{"formula": "MoBa2O5", "sg": "I4mm, #107", "xc": "DFT (r2SCAN)", "electron Fröhlich parameter α_e": 8.01, "mean LO phonon frequency ω_LO [meV]": 36}
{"formula": "In2ZnCu2S5", "sg": "Cm, #8", "case": "holes", "xc": "HSE06 with spin–orbit coupling", "S at carrier concentration 1e+18 cm⁻³ and T = 900 K [uV/K]": 637, "S at carrier concentration 1e+19 cm⁻³ and T = 900 K [uV/K]": 444, "S at carrier concentration 1e+20 cm⁻³ and T = 900 K [uV/K]": 251, "S at carrier concentration 1e+21 cm⁻³ and T = 900 K [uV/K]": 107}
{"formula": "chalcopyrite AlInAs2", "case": "Al 2p3/2 core electrons", "xc": "hybrid DFT (HSE06)", "binding energy with respect to the top of the valence band [eV]": 72.72}
{"formula": "Bi2Cu2O2TeS", "sg": "P4mm", "case": "electrons", "xc": "r²SCAN with spin–orbit coupling", "remark": "The undoped crystal's own electrons and holes change the coefficient by 10 μV/K or more up to 10¹⁹ per cm³ at 300 K, up to 10²⁰ at 600 K and up to 10²⁰ at 900 K, and the second set's often at heavier doping and lower temperature too. Those values, of which some even have their sign reversed, hang on the gap, and on giving electrons and holes the same relaxation time. r2SCAN usually makes a gap too narrow. HSE06 gives these bands a gap of 0.27 eV", "highest power factor normalised by the relaxation time at room temperature with a Seebeck coefficient of magnitude no less than 100 microvolts per K [×10¹⁰ W/(m K² s)]": 4.4, "highest power factor normalised by the relaxation time at 900 K with a Seebeck coefficient of magnitude no less than 100 microvolts per K [×10¹⁰ W/(m K² s)]": 38}
{"formula": "InBiS3", "sg": "Pnma, #62", "xc": "r²SCAN+rVV10", "ω_max [cm⁻¹]": 326, "average phonon frequency [cm⁻¹]": 176, "Debye temp. (from avg. phonon frequency) [K]": 337, "maximum phonon gap width Δω_max [cm⁻¹]": 0, "zero-point vibrational energy (ZPVE) [meV per atom]": 32.7, "c_v at 298 K [kJ/(kg K)]": 0.276}
{"formula": "BeZn3O4", "sg": "Pmn2_1, #31", "xc": "DFT (r2SCAN)", "largest component of the Pockels tensor [pm/V]": 2.31, "largest EO figure of merit n³r [pm/V]": 17.7, "maximum n³r/ε with ε along the applied field [pm/V]": 1.95}
{"formula": "Al2Se3O9", "sg": "P6_3/m, #176", "xc": "DFT (r2SCAN)", "mean phonon frequency ⟨ω⟩ for Al atoms [cm⁻¹]": 407, "mean phonon frequency ⟨ω⟩ for Se atoms [cm⁻¹]": 276, "mean phonon frequency ⟨ω⟩ for O atoms [cm⁻¹]": 471}
{"formula": "GaBaGeH", "sg": "P3m1, #156", "xc": "DFT (r2SCAN)", "spontaneous polarisation [μC/cm²]": 37.6, "barrier height for polarisation switching, upper bound [meV per atom]": 88.2, "upper bound to the double-well depth of the polar distortion [meV per atom]": 88.2, "upper bound on the ideal switching field [MV/cm]": 26.9, "energy difference ΔE (non-polar reference minus polar structure) [meV per atom]": 88.2}